First-principles data

GLLB-SC run on orthorhombic HfTi3O8 (space group Cmmm), +1.5% biaxial strain in the (100) plane finished: hole mass (harmonic mean over directions) = 2.338 m_e